First-principles data

[r2SCAN on HSE06 geometries] germanium, Bi–S complex (Bi(Ge)–S(Ge)), at the measured lattice, charge 0, spin 1/2, about Cs symmetry, nucleus: Ge with 4 Ge at 2.45 Å, 4.0 Å from the atom with the most spin, mean of 2 alike (remark: this charge is never the stable one; sensitive to the k-mesh; the isotropic part lacks core polarization): isotropic ⁷³Ge hyperfine constant = -25.5 MHz, ⁷³Ge axial hyperfine parameter b (defined by A∥ = a + 2b) = -1.82 MHz
[DD-PBE0 on HSE06 geometries] zinc-blende SiGe [F-43m], Mn on Si's site, an ordered alloy, charge -1, spin 2, about Cs symmetry, nucleus: Ge with 3 Si at 2.36 to 2.40 Å and 1 Mn at 2.47 Å, 2.47 Å from the atom with the most spin, mean of 2 alike (remark: may be spin-contaminated; the isotropic part lacks core polarization): isotropic ⁷³Ge hyperfine constant = 6.69 MHz, ⁷³Ge axial hyperfine parameter b (defined by A∥ = a + 2b) = 0.57 MHz
[PBEsol on HSE06 geometries] argutite (germania), Sb–vacancy complex (Sb(Ge)–V(Ge)), charge -2, spin 1/2, about C1 symmetry, nucleus: Ge with 6 O at 1.87 to 1.94 Å, 3.27 Å from the atom with the most spin (remark: the isotropic part lacks core polarization): isotropic ⁷³Ge hyperfine constant = 1.71 MHz, ⁷³Ge axial hyperfine parameter b (defined by A∥ = a + 2b) = -0.06 MHz
[DD-PBE0 on HSE06 geometries] A-type lanthana, Al–Ge complex (Al(La)–Ge(La)), charge 0, spin 1/2, about C1 symmetry, nucleus: Ge with 3 O at 1.80 to 1.83 Å, part of the defect and with the most spin (remark: this charge is never the stable one; the isotropic part lacks core polarization): isotropic ⁷³Ge hyperfine constant = -554 MHz, ⁷³Ge axial hyperfine parameter b (defined by A∥ = a + 2b) = -19.4 MHz
[DD-PBE0 on HSE06 geometries] β-Ga2O3 [C2/m], Ge on Ga's site next to N on O's site, charge +1, spin 1/2, on the Ga site with 4 O at a mean 1.84 Å and the O site with 3 Ga at a mean 1.87 Å, about C1 symmetry, nucleus: Ge with 3 O at 1.76 to 1.77 Å and 1 N at 1.83 Å, part of the defect, 1.83 Å from the atom with the most spin (remark: the isotropic part lacks core polarization): isotropic ⁷³Ge hyperfine constant = 20.8 MHz, ⁷³Ge axial hyperfine parameter b (defined by A∥ = a + 2b) = 0.54 MHz
[HSE06 hybrid DFT] α-aluminum oxide [R-3c], Ge–Mg complex (Ge(Al)–Mg(Al)), charge +1, spin 1/2, about C1 symmetry, nucleus: Ge with 6 O at 1.86 to 1.95 Å, part of the defect, 4.0 Å from the atom with the most spin (remark: HSE06, which gave the structure, may spread the hole too far; the isotropic part lacks core polarization): isotropic ⁷³Ge hyperfine constant = 0.02 MHz, ⁷³Ge axial hyperfine parameter b (defined by A∥ = a + 2b) = -0.03 MHz